Simulation summary

r²SCAN gives an O atom (bonded to 1 In, 1 Ga and 1 Zn; 3.12 Å from the defect) at an O vacancy (charge 0; the missing O was bonded to 1 In and 3 Zn; nearest metals Zn at 1.6 Å, In at 1.7 Å, Zn at 1.8 Å, Zn at 2.8 Å and Zn at 3.3 Å) in InGaZnO4 in the amorphous phase (remark: not checked against measurements; a learned potential made the glass; includes a lasting rearrangement of the glass; with the core hole its sign may differ) an initial-state O 1s binding-energy shift (relative to its element's mean in the defect-free film) of -0.20 eV and an initial-state O 1s binding-energy shift (relative to the same atom without the defect) of -0.21 eV.